Simulation summary

FeIn₂SSe₃ (space group P1, no. 1)
functional: r2SCAN+rVV10
density: 5.20 g/cm³
energy above competing phases: 15 meV/atom
cohesive energy: 3.67 eV/atom

Se₅Zr₂ (space group P2₁/m, no. 11)
functional: r2SCAN+rVV10
density: 5.79 g/cm³
cohesive energy: 5.00 eV/atom

thiospinel CuNi₂S₄
functional: r2SCAN meta-GGA
density: 4.72 g/cm³
energy above competing phases: -12 meV/atom
cohesive energy: 4.01 eV/atom
states at Fermi level: 0.41 per eV per atom
experiment: density = 4.76 g/cm³ (fletcherite)

AlRhO3 (space group R3c), no spin
functional: r2SCAN+U
density: 6.18 g/cm³